Computed values

compound & symmetry & system & theory & remark & result & experiment \\
\hline
BiO$_{2}$ & P4$_{2}$/mnm, tetragonal & uniaxial [001] strain of +2.4% & DFT (LDA) & - & density of states within about 0.2 eV of the Fermi energy 0.372 states/eV per atom & - \\
HfS$_{8}$Sn$_{2}$Zr & - & two-dimensional crystal & DFT-r2SCAN & - & computed lowest direct band-gap energy E$_{dir}$ 0.611 eV & - \\
La2PbHfO6 & P4/mmm & - & DFT-r2SCAN & doubtful & volume per atom 15.3 A^3/atom & - \\
C$_{2}$CuO$_{6}$Tl & R$\bar{3}$, rhombohedral & - & DFT-PBE & - & density of states within about 0.2 eV of the Fermi energy 0.423 states/eV per atom; spin polarization around the Fermi energy -62.04 % & - \\
NiTiZn$_{2}$ & Fm$\bar{3}$m, cubic & - & DFT-PBE & - & volume per atom 13.6 A^3/atom & - \\
ordered Ge$_{0.25}$Si$_{0.75}$O$_{2}$ & C2/m, monoclinic & pressure: 6 GPa & rigid-ion Morse (force field) & - & volume per atom 8.4 A^3/atom & - \\
argutite (GeO$_{2}$) & - & pressure: 16 GPa & GLLB-SC & - & computed lowest direct band-gap energy E$_{dir}$ 4.704 eV & GeO2 (rutile, P42/mnm) at ambient pressure: band gap 4.68 eV \\
GeO$_{6}$Si$_{2}$ & C2, monoclinic & +2% (001) biaxial strain & DFT-PBE & - & lattice parameter a 8.983 angstrom; lattice constant b 5.105 angstrom; c 5.533 angstrom; ρ 2.942 g/cm^3; mean nearest-neighbour distance 1.645 angstrom; distance from germanium to the closest atom in its first coordination shell 1.753 angstrom & - \\
FeI$_{2}$ & - & two-dimensional crystal, +1% in-plane biaxial strain & DFT-HSE06 & not the ground state; doubtful: the run may have ended in a false, metastable or unconverged electronic or spin state & maximum site-projected spin moment 3.586 μB & - \\
ordered Hf$_{0.25}$Zr$_{0.75}$O$_{2}$ & Amm2, orthorhombic & -0.75% (001) biaxial strain & DFT-PBE & - & volume per atom 11.3 A^3/atom & - \\
GaIn$_{2}$O$_{6}$Sc & R3, rhombohedral & - & DFT (LDA) & doubtful & orientationally averaged effective hole mass (harmonic average) 1.681 mₑ & - \\
cubic AlSb & - & - & PBE+D3(BJ) & - & incompressibility 53 GPa & bulk modulus 59.3 GPa (single crystal, 300 K) \\
Al$_{3}$Ga$_{2}$In$_{3}$P$_{8}$ & Cm, monoclinic & - & DFT (LDA) & doubtful: the result may owe much to the strain of another method's geometry & computed lowest direct band-gap energy E$_{dir}$ 1.287 eV & - \\
cubic perovskite KNiF3 & Pm-3m & -3% biaxial strain in the (001) plane & vdW-DF-cx & - & maximum site-projected spin moment 1.522 μB & unstrained KNiF3 (cubic, Pm-3m): ordered moment 2.2 μB (for Ni, 4.2 K) \\
Cd$_{2}$GeLi & F$\bar{4}$3m, cubic & pressure: 1.5 GPa & DFT-PBE & - & density of states within about 0.2 eV of the Fermi energy 0.423 states/eV per atom; Fermi velocity averaged over the Fermi surface 8.997 10⁵ m/s & - \\
BiGaO3 & P63/mmc & at 3 GPa & DFT-PBE & - & computed lowest direct band-gap energy E$_{dir}$ 1.801 eV & - \\
Ge3SSeTe & P3m1 & - & HSE06@PBE & - & computed band gap E$_{g}$ 0.37 eV & - \\
P$_{2}$S$_{3}$Sc$_{2}$SeTe$_{2}$ & - & two-dimensional crystal & RPBE & doubtful & electron affinity (EA) 4.98 eV & - \\
rock-salt NaBr & Fm-3m & - & DFT-PBE & - & direction-averaged optical dielectric constant 2.834; n$_{∞}$ (orientational average) 1.684; birefringence Δn (n$_{e}$ − n$_{o}$) 0.000 & electronic permittivity 2.62 (square of refractive index, labelled sodium D line), refractive index 1.6412 (B1, at 589 nm) \\
Ge$_{2}$SSe$_{7}$Si$_{2}$ & Cm, monoclinic & - & r²SCAN+rVV10 & doubtful: it includes the strain energy of another functional's geometry & heat of formation -0.29 eV per atom & - \\
La2InAl2Sb & Imm2 & -3% biaxial strain in the (001) plane & DFT-PBEsol & - & volume per atom 25.2 A^3/atom & - \\
Ba$_{2}$O$_{9}$SrTi$_{3}$ & P3m1, trigonal & - & DFT-PBE & - & volume per atom 13.1 A^3/atom & - \\
ordered MgS$_{0.5}$Se$_{0.5}$ & P3m1, trigonal & - & GW (G0W0 from PBE) & - & computed lowest direct band-gap energy E$_{dir}$ 4.432 eV & - \\
AlCdInO$_{4}$ & Imma, orthorhombic & +1.2% (001) biaxial strain & DFT-PBE & - & distance from O to its farthest first-shell neighbor 2.237 angstrom; ε$_{zz}$ (z normal to the (001) plane) -1.423 % & - \\
Rb2OsBr6 & Fm-3m & - & DFT-PBEsol & - & lowest ω$_{opt}$(Γ) (< 0 if imaginary) 26.24 cm-1 & - \\
Bi4Ti3O12 & I4/mmm & started as I4/mmm & DFT-PBE & - & lattice parameter a 3.840 angstrom; c 33.28 angstrom; ρ 7.927 g/cm^3; mean nearest-neighbour distance 2.054 angstrom; shortest interatomic distance involving Bi 2.312 angstrom & a = 3.866 Å (Aurivillius, I4/mmm), density 7.96 g/cm³ (tetragonal) \\
27R-CSi & - & +3% (0001) biaxial strain & DFT-r2SCAN & - & electron effective mass 0.38 mₑ & unstrained CSi (alpha, wurtzite, P63mc): electron mass 0.6 m_e (300 K) \\
FeS$_{4}$Sb & Cm, monoclinic & +4.5% [010]/[001] shear strain & PBE+D3(BJ) & - & density of states within about 0.4 eV of the Fermi energy 0.751 states/eV per atom; maximum site-projected spin moment 1.858 μB; E$_{strain}$ 0.829 meV/atom; σ$_{shear}$ 0.256 GPa & - \\
ordered In$_{0.5}$Al$_{0.5}$Sb & R3m, rhombohedral & - & DFT-r2SCAN & without LO-TO splitting & top zone-centre optical mode 311 cm-1 & - \\
Ca$_{2}$LaNbO$_{6}$ & Pmm2, orthorhombic & - & DFT-PBEsol & - & computed lowest direct band-gap energy E$_{dir}$ 2.649 eV & - \\
ordered Sn$_{0.5}$Ge$_{0.5}$O$_{2}$ & Pmn2$_{1}$, orthorhombic & - & vdW-DF-cx & - & volume per atom 11.2 A^3/atom & - \\
GaHg$_{2}$Ni$_{3}$ & P4/mmm, tetragonal & - & DFT-PBEsol & - & heat of formation -0.09 eV per atom & - \\